- HfZrTiS2Se4 (Cm, No. 8): r²SCAN+D3(BJ) (remark: doubtful: the cell and its end members may not have kept one structure) formation energy referenced to the C2/m phases of Hf2TiS2Se4 and Zr2TiS2Se4 0.122 meV per atom